Computed values

At the r2SCAN meta-GGA level, the (0001) surface plane of MgAu2Ga (P6_3/mmc) (terminated by half a layer of Mg, with Au beneath) shows an E_surf of 1.13 J m⁻². According to r2SCAN+rVV10, the (110) surface plane of C16H14N2O4Pb (C2/c) (terminated by half a layer of H, with H beneath) has an E_surf of 0.10 J m⁻². At the r2SCAN meta-GGA level, the (120) surface plane of Wadsley–Roth Nb9O21(PO4) (I-4) (O-terminated, with O, O, O and O beneath) shows an E_surf of 1.05 J m⁻². According to r2SCAN meta-GGA, the (101) surface plane of BaCaSn (Pnma) (BaSn-terminated, with Ba beneath) has an E_surf of 0.58 J m⁻². According to r2SCAN meta-GGA, the (100) surface plane of B11 ZrAg (terminated by half a layer of ZrAg, with ZrAg beneath) has an E_surf of 1.85 J m⁻². According to r2SCAN meta-GGA, the (10-11) surface plane of La3YO6 (R-3) (terminated by half a layer of Y, with O beneath) has an E_surf of 1.60 J m⁻². According to r2SCAN meta-GGA, the (010) surface plane of ordered Hf0.5Ti0.5O2 (P2/c) (terminated by 2 O, with Ti beneath) has an E_surf of 2.03 J m⁻². At the r2SCAN meta-GGA level, the (011) surface plane of Ca2Pt2Ag (Immm) (terminated by half a layer of Ag, with Pt beneath) shows an E_surf of 1.05 J m⁻².